{"compound": "rhombohedral Ca3Ag2Al7", "space_group": "R-3m, no. 166", "system": "(10-11) facet, outermost layer a half-occupied layer of Ca, subsurface Al", "method": "r2SCAN", "tensile surface stress averaged over directions [N/m]": 0.9}
{"compound": "monoclinic Ti3W", "space_group": "P2_1/m, no. 11", "system": "(001) facet, outermost layer Ti, subsurface Ti and TiW", "method": "r2SCAN", "tensile surface stress averaged over directions [N/m]": 2.6}
{"compound": "CaFeO3", "space_group": "Pnma", "system": "(001) surface, ending in 2 O over O", "method": "r2SCAN", "tensile surface stress averaged over directions [N/m]": 1.6}
{"compound": "monoclinic Ba8RhPtAu2", "space_group": "P2/m, no. 10", "system": "(10-1) facet, outermost layer 2 Ba, subsurface 2 Ba and RhPtAu2", "method": "r2SCAN", "tensile surface stress averaged over directions [N/m]": 0.2}
{"compound": "L12 Mn3Ir", "system": "(110) facet, outermost layer a half-occupied layer of MnIr, subsurface 2 Mn", "method": "r2SCAN", "tensile surface stress averaged over directions [N/m]": 1.4}
{"compound": "monoclinic La3BCCl3", "space_group": "P2_1/m, no. 11", "system": "(100) facet, outermost layer Cl, subsurface Cl and La", "method": "r2SCAN", "tensile surface stress averaged over directions [N/m]": 0.3}
{"compound": "monoclinic RhSnS", "space_group": "P2_1/c, no. 14", "system": "(001) facet, outermost layer Sn, subsurface RhS", "method": "r2SCAN", "tensile surface stress averaged over directions [N/m]": 0.3}
{"compound": "triclinic DyCuW2O8", "space_group": "P-1, no. 2", "system": "(001) facet, outermost layer a half-occupied layer of Cu, subsurface O", "method": "r2SCAN", "remark": "4f levels left out", "tensile surface stress averaged over directions [N/m]": -0.2}